Q: What does DFT-r2SCAN give for NiAl (Pm-3m) ([100] tensile test at a constant confining pressure of 4 GPa, other stresses relaxed, stress and strain measured from the hydrostatically compressed state)?
A: The true stress at 15% tensile strain is 9.88 GPa, the true stress at 17.5% tensile strain is 11.0 GPa, the true stress at 20% tensile strain is 12.2 GPa, the true stress at 22.5% tensile strain is 13.4 GPa, the true stress at 25% tensile strain is 15.4 GPa and the true stress at 27.5% tensile strain is 18.0 GPa.

Q: What does ωB97M-V//ωB97X-D3(BJ) give for the gas-phase dissociative electron attachment e⁻ + Ru(CO)3(PF3) → Ru(CO)3⁻ + PF3 (remark: not checked against measurements)?
A: The reaction threshold energy from thermochemistry at 0 K is 0.10 eV.

Q: What does DFT-r2SCAN give for bcc Mo(110) under a thin melt-quenched Ta layer (layer areal density 28 atoms/nm², average of 2 samples, 112 Å² in-plane cell) (remark: not checked against measurements; a learned potential made the layer; so thin a layer can crystallize, which makes the result depend on the cell; the samples are probably one ordered structure)?
A: The k∥-conserving fraction of electron reflection is 1 and the proportion of electrons scattered into another band on reflection is 0.05.

Q: What does transition-state theory on HSE06-D3(BJ)//r2SCAN+rVV10 give for bis(ethylcyclopentadienyl)ruthenium adsorbed on a full inhibitor layer of bis(dimethylamino)dimethylsilane (bound by SiMe2(NMe2)2 + 2 H* → SiC4H13N* + C2H7N; 2.0 per nm²), less one molecule per cell, on amorphous WO3, OH coverage 4.1 nm⁻² (native WOx model) (1.46 nm² supercell) (remark: not checked against measurements; one patch of a glass that a learned potential made; with estimated vibrations)?
A: The Arrhenius activation energy E_a,des for desorption of the intact molecule, T = 250 °C is 1.08 eV, the base-10 logarithm of the rate constant for desorption of the intact molecule in s⁻¹ at 150 °C is 5.4, the base-10 logarithm of the rate constant for desorption of the intact molecule in s⁻¹ at 250 °C is 7.9 and the base-10 logarithm of the rate constant for desorption of the intact molecule in s⁻¹ at 350 °C is 9.5.